Calculated properties

amorphous InGaZnO4 (cooled at 270 K/ps), Ga atom (bonded to 4 O; 2.46 Å from the defect) at interstitial H (charge -1; as a hydroxyl; nearest metals Ga at 2.5 Å, In at 2.7 Å, Zn at 3.0 Å, In at 3.4 Å and In at 3.5 Å) by r²SCAN (remark: such values missed their lab check; a learned potential made the glass; it may ionize in a larger cell; metals trap two of the electrons, and in HSE06 such forms are almost never as stable as charge +1) -> ⁷¹Ga QCC (C_Q) -15.0 MHz, electric field gradient asymmetry parameter 0.34